Computed values

LDA gives La4PTe3 [R-3m, #166] a density of states within about 0.2 eV of the Fermi energy of 0.550 states/eV per atom. r2SCAN gives Sc4SiGeSe2 [P2/m] (on the lattice of Sc4SiGeS2) a density of states within about 0.2 eV of the Fermi energy of 0.185 states/eV per atom. r2SCAN predicts that Zn4Cu3 [I4/mmm, #139] ([110] axis strained uniaxially by +3%) has a density of states within about 0.2 eV of the Fermi energy of 0.219 states/eV per atom and a uniaxial stress (tension positive) of 4.357 GPa. r2SCAN predicts that Zr3Fe2Au [P4/mmm, #123] has a density of states within about 0.2 eV of the Fermi energy of 0.669 states/eV per atom.